Calculated properties

Cu2GeTe3 in Cmc21 was studied in PBEsol, where its volume per atom equals 26.2 A^3/atom.

V3C2 in P4/mbm was studied in r2SCAN, where its elastic stiffness c33 equals 526.1 GPa, its elastic stiffness c44 equals 174.5 GPa, its isotropic Poisson ratio (VRH) equals 0.248, its speed of sound (longitudinal, polycrystalline) equals 9.241 km s⁻¹, its polycrystalline shear wave velocity equals 5.349 km s⁻¹ and its θD from the mean sound velocity equals 842.9 K.

The point defect Re(Sr) in CuSr2O3 in Immm (site fraction 1/10) was studied in r2SCAN, where its substitutional energy equals 4.60 eV.

The (11-20) surface of In3AlAs2Sb2 in P3m1 (10.9 Å film) was studied in r²SCAN+D3(BJ)-ATM (remark: doubtful: it includes the strain energy of another functional's geometry), where its γ_surf equals 0.44 J m-2.

Within HSE06, a neutral S vacancy (next to 1 Nb and 2 Sn) in a sheet of NbSn2S6 (27-atom cell, from the pure elements) (remark: doubtful: it includes the strain energy of another functional's geometry) is found to have a ΔEf of 1.61 eV.

Nb3LiO8 in P21/c was studied in vdW-DF-cx, where its ΔHf equals -2.90 eV per atom.

Pt6Y2P in C2/m was studied in PET-MAD-S 1.6 (machine-learned potential), where its bulk modulus B equals 164 GPa.

The (010) face of In2Pt5 in Cccm (film 12.2 angstroms in thickness) was studied in PBEsol, where its γ_surf equals 1.90 J m-2.

Within PET-OMat-S (machine-learned potential), Y4Sb3Te in Cmmm is found to have a volume per atom of 29.8 A^3/atom.

Within LDA, a thin film exposing the (010) face of Ag3Pt (film thickness ~8 Å, {110}-oriented with respect to the parent cubic axes, Au in place of the outermost Ag) is found to have a density of electronic states g(E) within roughly 0.2 eV on either side of the Fermi level of 0.326 states/eV per atom.

Within PBEsol, the point defect Zn(In) in a sheet of GaInTe2 (site fraction 1/9) is found to have a substitutional energy of 0.70 eV.

Within PBEsol, the (100) face of BiAu2BaSb in P4/nmm (film 9.9 angstroms in thickness) is found to have a density of electronic states g(E) within roughly 0.2 eV on either side of the Fermi level of 0.424 states/eV per atom.

Within HISS, the (001) face of CuZrLa in Cmcm (film 12.3 angstroms in thickness) is found to have a density of electronic states g(E) within roughly 0.2 eV on either side of the Fermi level of 0.852 states/eV per atom.

Within SevenNet-l3i5 (machine-learned potential), ZnMg4STe3Se in P1 is found to have a volume per atom of 29.6 A^3/atom.

Within r2SCAN, the (110) face of Al2CuPt2Ti in P2/m (film 11.3 angstroms in thickness) is found to have a density of electronic states g(E) within roughly 0.2 eV on either side of the Fermi level of 0.429 states/eV per atom.

Within r2SCAN, the (001) face of RhSrAs in P213 (film 9.7 angstroms in thickness) is found to have a calculated band gap Eg of 0.00 eV.

Sr3SSe2 in Immm was studied in rSCAN, where its orientationally averaged effective hole mass (harmonic average) equals 0.491 m0.

Within MS-B86bl, the (110) face of BeGeSb2 in I-42d (film 6.2 angstroms in thickness) is found to have a WF of 4.73 eV.

Within HSE06, the point defect Si(Ni) in hexagonal InNi3 (site fraction 1/18) is found to have a density of electronic states g(E) within roughly 0.4 eV on either side of the Fermi level of 0.324 states/eV per atom, a spin polarization near EF of -17.18 % and a highest spin moment of any atom of 0.827 μB.

Mo3ZrS5Te3 in P3m1 was studied in r²SCAN+D3(BJ), where its density of electronic states g(E) within roughly 0.4 eV on either side of the Fermi level equals 0.203 states/eV per atom, its spin polarization near EF equals 27.58 % and its highest spin moment of any atom equals 0.331 μB.

Within r2SCAN, Bi2Sc6SbSe3 in C2/m is found to have a polycrystalline shear wave velocity of 2.698 km s⁻¹ and a θD from the mean sound velocity of 312.0 K.

Within r²SCAN+D4, the (010) face of Al2GaIn2As5 in Imm2 (film 8.3 angstroms in thickness) is found to have an ionisation energy of 5.27 eV.

Within PBEsol, the (100) face of ZrPdSb2 in P4/nmm (film 8.5 angstroms in thickness) is found to have a WF of 4.38 eV.

The (100) face of SnZr3N in Cmcm (film 6.9 angstroms in thickness) was studied in LDA, where its density of electronic states g(E) within roughly 0.2 eV on either side of the Fermi level equals 0.884 states/eV per atom.